[HSE] alpha-Al2O3 (R-3c), oxygen–oxygen complex (O(i)–O(i)), charge -1, spin 1/2, about C1 symmetry, nucleus: Al with 6 O at 1.84 to 2.04 Å, 1.85 Å from the atom with the most spin (remark: this charge is never the stable one; the isotropic part lacks core polarization): ²⁷Al principal hyperfine constant Aii (smallest in magnitude) = -27.3 MHz, intermediate-magnitude principal value of the ²⁷Al hyperfine tensor = -27.8 MHz, largest-magnitude principal value of the ²⁷Al hyperfine tensor = -30.2 MHz
[r²SCAN+rVV10] W(110) (clean surface), reaction HfCp(OMe)3 → C8H13HfO3* + H* (by C-H scission; HfCp(OMe)3 = (cyclopentadienyl)trimethoxohafnium) at a full inhibitor layer of bis(dimethylamino)dimethylsilane (bound by SiMe2(NMe2)2 → SiC4H12N* + C2H6N*; 1.3 per nm²), less one molecule per cell,, 1.48 nm² cell (remark: not checked against measurements): TS energy relative to separated reactants = -2.72 eV, Ea from the adsorbed state = 0.10 eV, shift of the transition-state energy by the inhibitor, inhibited less uninhibited surface, each at its best site = 0.57 eV, final-state energy with products adsorbed, relative to reactants at infinite separation = -3.86 eV
[r²SCAN+rVV10 on rev-vdW-DF2 geometries] Mg adatom on a free-standing 1H-TaS2 monolayer containing a single top-layer S vacancy (remark: not checked against measurements; noisy, as this method makes the sheet falsely magnetic): Eb(top→bottom) through the sheet, referenced to the landing site = 2.63 eV, energy barrier for penetration through the sheet from below, measured from the landing site = 2.42 eV
[r²SCAN + Landauer transport] H at the asymmetric Σ75 52.2° GB with planes (3 -4 0)/(2 -11 10) in face-centred cubic Cu, lowest arrangement found, 2.09 solute atoms per nm² (remark: this method missed its lab check on pure metals' clean boundaries; the solute changed the boundary's structure; may depend on the cell's size; may not be converged): increase in resistance-area product over the clean boundary = 0.026 fΩ m², specific resistance (resistance × area) = 0.222 fΩ m², mean probability of electron backscattering at the interface = 20.6 %, specific Landauer conductance (per unit area) = 0.9272 ×10¹⁵ S/m²
[detailed balance with unit sticking on r²SCAN+rVV10//rev-vdW-DF2] c-CH2CH2CH2CH2CH2CH2/Ru(10-11) (remark: the same calculation in rev-vdW-DF2 missed its lab check on binding energies): log10 of the rate constant for desorption in s⁻¹ at 200 °C = 5.9, log10 of the rate constant for desorption in s⁻¹ at 300 °C = 7.5, log10 of the rate constant for desorption in s⁻¹ at 400 °C = 8.6
[ωB97M-V//ωB97X-D3(BJ)] gaseous CMe, name: methylcarbon: adiabatic electron affinity (EA_a) = 0.46 eV
[LAK on r²SCAN geometries] a-InGaZnO4, O atom (bonded to 1 Ga and 2 Zn; 3.23 Å from the defect) at interstitial H (charge -1; as a hydroxyl; nearest metals Zn at 2.3 Å, Ga at 2.3 Å, Ga at 2.5 Å, Ga at 2.6 Å and Zn at 2.9 Å) (remark: such values missed their lab check; a learned potential made the glass; it may ionize in a larger cell; metals trap two of the electrons, and in HSE06 such forms are almost never as stable as charge +1): ¹⁷O C_Q = 4.01 MHz
[r²SCAN+rVV10//rev-vdW-DF2] the reaction CH2CHCH2* → CH2CHCH* + H* on Si-terminated MnP-type RhSi(011) (axes b < a < c) (remark: not checked against measurements): energy of reaction with all species adsorbed separately = 0.05 eV
[transition-state theory on HSE06-D3(BJ)//r²SCAN+rVV10] amorphous SiO2 with 4.1 OH per nm², (tert-butyl)(dimethylamino)dimethylsilane adsorbed, 1.45 nm² cell, gas at 10 Pa (remark: not checked against measurements; one patch of a glass that a learned potential made; the slab has a lower form): log10 θ_mol,eq (fractional, non-reactive) at 250 °C = -5.0
[DD-RSH-CAM] Si2ON2 (Cmc21), In on Si's site (remark: a lower state may be missing; the host's gap may be too wide; this method missed its lab check): transition level (+/3+) above Ev = 0.68 eV, transition level (+/3+) below Ec = 7.43 eV, donor level (0/+) above Ev = 1.19 eV, donor ionization energy (0/+) = 6.91 eV, acceptor ionization energy (−/0) = 1.92 eV, acceptor level (−/0) below Ec = 6.19 eV
[rev-vdW-DF2] fluorine-assisted activation H2* + F* → HF* + H* on Mo(110) precovered with 10.7 F per nm², 1.12 nm² cell (remark: this method missed its lab check on clean surfaces' barriers; the layer has a lower arrangement that the search missed; the clean surface's value is doubtful): transition-state energy relative to that on the clean surface, both referenced to the gas phase = 0.63 eV
[PBEsol + dilute-defect thermodynamics] Al5W (P6322), W on Al's site paired with interstitial Al, lowest such form found (remark: not checked against measurements): apparent defect formation energy at 300 °C, stoichiometric composition = 5.80 eV, effective formation energy at 300 °C with 0.2 at.% excess Al = 7.03 eV, effective formation energy at 300 °C with 0.2 at.% excess W = 4.51 eV